DFT results

Mo3As in P4/nmm was studied in r²SCAN, where its formation energy equals -0.04 eV/atom. CaFe2O4-type BaGd2O4 was studied in r²SCAN, where its shear modulus equals 57 GPa and its Young's modulus equals 148 GPa. Within r²SCAN, Y2Ge2O7(110) surface in C2/m is found to have a surface energy of 1.01 J/m2. Within r²SCAN, SiO2 in I-42d is found to have a computed band gap of 6.56 eV. Measurements on SiO2 (phase not stated) find a band gap of 9.0 eV (indirect). DyFeO3 orthoferrite was studied in r²SCAN+U, where its bulk modulus equals 197 GPa. Within r²SCAN, Co2ZrAl in Fm-3m is found to have a largest atomic moment of 1.26 μB, a magnetisation of 0.00 T, a size of the spin polarisation at Fermi level of 0.00 % and a lead of parallel spins over the best other order of -52 meV per magnetic atom. Experiment gives it a saturation moment per atom of 0.15 μB (L2_1). ScCoPt5Sn(112) surface in P4/mmm was studied in r²SCAN (remark: on (112), O next to Sc, H to Pt), where its energy of H2O's fragments side by side in r2SCAN equals -1.28 eV. Within r²SCAN, La4CuAl3O12 in C2/c is found to have a volume of 11.1 Å³/atom. Within r²SCAN, the (111) surface of ThRh in Cmcm is found to have a surface energy of 1.20 J/m2. Within r²SCAN, LaRuOsSi2 in I-4m2 is found to have a bulk modulus of 133 GPa. Within r²SCAN, K3Sr2Ca2Bi3F20 in Amm2 is found to have a shear modulus of 30 GPa and a Young's modulus of 80 GPa. Within HSE06 with spin-orbit coupling, InSe in R-3m is found to have an excess of the least direct gap over the band gap by HSE06 with spin-orbit coupling of 0.00 eV and a narrowing of HSE06's band gap by spin-orbit coupling of 0.03 eV. β-Rb2C2O4 was studied in r²SCAN, where its computed band gap equals 3.41 eV. TiInB in P-3m1 was studied in r²SCAN, where its formation energy equals -0.65 eV/atom. Within r²SCAN+rVV10, RbCuBeTe2 in I-4m2 is found to have a density of 5.29 g/cm³, an energy above competing phases of 51 meV/atom and a cohesive energy of 3.33 eV/atom. A neutral vacancy on the aluminum sublattice in Al4SbAs3 in P-43m (Al-rich) was studied in r²SCAN+rVV10, where its formation energy equals 3.83 eV. Ag2PbBeS4 in I-4 was studied in r²SCAN+rVV10, where its magnetic moment equals 0.00 μB/atom. Within r²SCAN, Ho2Ni2Cu in Immm is found to have a volume of 17.2 Å³/atom. La4Si3O12 in I-43d was studied in r²SCAN, where its density equals 5.01 g/cm³, its energy above competing phases equals 38 meV/atom and its cohesive energy equals 6.86 eV/atom. Experimentally, La4Si3O12 (hexagonal, P63/m) has a density of 5.3 g/cm³. NiPtO3 in R-3 (face: (0 1 2)) was studied in r²SCAN+U, where its free energy of adsorbed OH equals 1.65 eV. Ti3Al in I4/mmm was studied in r²SCAN, where its largest atomic moment equals 0.59 μB, its magnetisation equals 0.00 T and its size of the spin polarisation at Fermi level equals 0.00 %. KAgSnTe2 in Pnma was studied in r²SCAN+rVV10, where its computed least direct gap equals 1.16 eV. Within r²SCAN, W6Al2C5 in P63/mmc is found to have a volume of 11.8 Å³/atom. Within r²SCAN, AlTiN2 in R-3m is found to have an elongation of the equilibrium shape of 1.02, a flatness of the equilibrium shape of 1, a share of the equilibrium shape on its main form of face of 98 %, a mean surface energy of the equilibrium shape of 1.52 J/m², a formation energy of a 5 nm particle of -1.445 eV per atom and a sphericity of the equilibrium shape of 0.81.